{"formula": "HgSe4Zn3", "sg": "No. 31", "case": "substitutional Cu impurity at the Hg site (Cu_Hg)", "xc": "r2SCAN+rVV10, against HSE06's band edges", "defect's acceptor level, above the valence-band top [eV]": 0.84, "defect's deepest level, from the nearer band edge [eV]": 0.84, "peak of the defect's emission [eV]": 0.68, "defect's classical barrier to capture [eV]": 0.67}
{"formula": "tetraindium tritelluride", "sg": "No. 58", "case": "interstitial N atom (N_i)", "xc": "a hydrogen-like model (on r2SCAN+rVV10's band mass)", "remark": "a hydrogen-like estimate", "defect's acceptor level, above the valence-band top [eV]": 0.00, "defect's deepest level, from the nearer band edge [eV]": 0.00}
{"formula": "Cu3POSe3", "sg": "Cm", "case": "Sb on Se's site", "xc": "r2SCAN, against HSE06's band edges", "defect's acceptor level, above the valence-band top [eV]": 0.88, "defect's deepest level, from the nearer band edge [eV]": 0.39}
{"formula": "As4CdMgSn2", "sg": "No. 82", "case": "substitutional Cu impurity at the Cd site (Cu_Cd)", "xc": "r2SCAN+rVV10, against HSE06's band edges", "defect's acceptor level, above the valence-band top [eV]": 0.09, "defect's deepest level, from the nearer band edge [eV]": 0.09}
{"formula": "As4BeGe2Zn", "sg": "No. 121", "case": "substitutional Ag impurity at the Zn site (Ag_Zn)", "xc": "a hydrogen-like model (on r2SCAN's band mass)", "remark": "a hydrogen-like estimate", "defect's acceptor level, above the valence-band top [eV]": 0.02, "defect's deepest level, from the nearer band edge [eV]": 0.02}
{"formula": "Mg2SeTe", "sg": "No. 160", "case": "substitutional Ag impurity at the Mg site (Ag_Mg)", "xc": "r2SCAN+rVV10, against HSE06's band edges", "defect's acceptor level, above the valence-band top [eV]": 1.13, "defect's deepest level, from the nearer band edge [eV]": 1.13}
{"formula": "Ag2In2S5Zn", "sg": "No. 8", "case": "substitutional Ge impurity at the S site (Ge_S)", "xc": "r2SCAN, against HSE06's band edges", "defect's acceptor level, above the valence-band top [eV]": 1.17, "defect's deepest level, from the nearer band edge [eV]": 0.07}
{"formula": "InO19Ta7", "sg": "No. 188", "case": "interstitial S atom (S_i)", "xc": "r2SCAN, against HSE06's band edges", "defect's acceptor level, above the valence-band top [eV]": 3.25}
{"formula": "O4SnZr", "sg": "No. 65", "case": "substitutional La impurity at the Zr site (La_Zr)", "xc": "r2SCAN, against HSE06's band edges", "defect's acceptor level, above the valence-band top [eV]": 0.68, "defect's deepest level, from the nearer band edge [eV]": 0.68}
{"formula": "Ca3Si2P4", "sg": "P21/c", "case": "Na on Ca's site", "xc": "a hydrogen-like model (on r2SCAN's band mass)", "remark": "a hydrogen-like estimate", "defect's acceptor level, above the valence-band top [eV]": 0.05, "defect's deepest level, from the nearer band edge [eV]": 0.05}
{"formula": "GeMgSb2", "sg": "No. 122", "case": "substitutional Ni impurity at the Ge site (Ni_Ge)", "xc": "r2SCAN+rVV10, against HSE06's band edges", "defect's acceptor level, above the valence-band top [eV]": 0.35, "defect's deepest level, from the nearer band edge [eV]": 0.40}
{"formula": "δ-GaSe", "sg": "P63mc", "case": "P on Se's site", "xc": "r2SCAN+rVV10, against HSE06's band edges", "defect's acceptor level, above the valence-band top [eV]": 0.09, "defect's deepest level, from the nearer band edge [eV]": 0.09}
{"formula": "Be2Se3Zn", "sg": "No. 9", "case": "substitutional Na impurity at the Zn site (Na_Zn)", "xc": "r2SCAN, against HSE06's band edges", "defect's acceptor level, above the valence-band top [eV]": 0.33, "defect's deepest level, from the nearer band edge [eV]": 0.33}
{"formula": "AgSbSe", "sg": "Pnma", "case": "interstitial Br", "xc": "a hydrogen-like model (on r2SCAN+rVV10's band mass)", "remark": "a hydrogen-like estimate", "defect's acceptor level, above the valence-band top [eV]": 0.02, "defect's deepest level, from the nearer band edge [eV]": 0.02}
{"formula": "Cd4ZnTe5", "sg": "R3m", "case": "Ag on Zn's site", "xc": "r2SCAN+rVV10, against HSE06's band edges", "defect's acceptor level, above the valence-band top [eV]": 0.29, "defect's deepest level, from the nearer band edge [eV]": 0.29}
{"formula": "BaSr2O3", "sg": "P-3m1", "case": "Ag on Sr's site", "xc": "r2SCAN, against HSE06's band edges", "defect's acceptor level, above the valence-band top [eV]": 1.56, "defect's deepest level, from the nearer band edge [eV]": 1.56}
{"formula": "HfZrO4", "sg": "P-4m2", "case": "Ca on Hf's site", "xc": "r2SCAN, against HSE06's band edges", "defect's acceptor level, above the valence-band top [eV]": 1.29, "defect's deepest level, from the nearer band edge [eV]": 1.29}
{"formula": "Hg2MgS3", "sg": "No. 44", "case": "substitutional Ag impurity at the Hg site (Ag_Hg)", "xc": "r2SCAN+rVV10, against HSE06's band edges", "defect's acceptor level, above the valence-band top [eV]": 0.49, "defect's deepest level, from the nearer band edge [eV]": 0.49}
{"formula": "Cd3MgS4", "sg": "No. 215", "case": "substitutional Na impurity at the Mg site (Na_Mg)", "xc": "r2SCAN+rVV10, against HSE06's band edges", "defect's acceptor level, above the valence-band top [eV]": 0.62, "defect's deepest level, from the nearer band edge [eV]": 0.62, "peak of the defect's emission [eV]": 1.62, "defect's classical barrier to capture [eV]": 1.44}
{"formula": "Cu2In2SeS3", "sg": "C2", "case": "As on Se's site", "xc": "a hydrogen-like model (on r2SCAN's band mass)", "remark": "a hydrogen-like estimate", "defect's acceptor level, above the valence-band top [eV]": 0.05, "defect's deepest level, from the nearer band edge [eV]": 0.05}
{"formula": "BaO4Sn3", "sg": "No. 190", "case": "interstitial B atom (B_i)", "xc": "r2SCAN, against HSE06's band edges", "defect's acceptor level, above the valence-band top [eV]": 1.87}
{"formula": "CuAu-ordered AlAs2In", "case": "substitutional Be impurity at the In site (Be_In)", "xc": "a hydrogen-like model (on r2SCAN+rVV10's band mass)", "remark": "a hydrogen-like estimate", "defect's acceptor level, above the valence-band top [eV]": 0.04, "defect's deepest level, from the nearer band edge [eV]": 0.04}
{"formula": "As4MgSi2Zn", "sg": "No. 82", "case": "substitutional Cu impurity at the Zn site (Cu_Zn)", "xc": "r2SCAN, against HSE06's band edges", "defect's acceptor level, above the valence-band top [eV]": 0.51, "defect's deepest level, from the nearer band edge [eV]": 0.51, "peak of the defect's emission [eV]": 1.19, "defect's classical barrier to capture [eV]": 3.32}
{"formula": "S2Sb", "sg": "No. 12", "case": "substitutional Rh impurity at the Sb site (Rh_Sb)", "xc": "r2SCAN+rVV10, against HSE06's band edges", "defect's acceptor level, above the valence-band top [eV]": 0.99, "defect's deepest level, from the nearer band edge [eV]": 0.73}
{"formula": "α-germanium nitride", "case": "substitutional In impurity at the Ge site (In_Ge)", "xc": "r2SCAN, against HSE06's band edges", "defect's acceptor level, above the valence-band top [eV]": 1.00, "defect's deepest level, from the nearer band edge [eV]": 1.00}
{"formula": "AsGa4Sb3", "sg": "No. 121", "case": "interstitial O atom (O_i)", "xc": "r2SCAN+rVV10, against HSE06's band edges", "defect's acceptor level, above the valence-band top [eV]": 0.73, "defect's deepest level, from the nearer band edge [eV]": 0.14}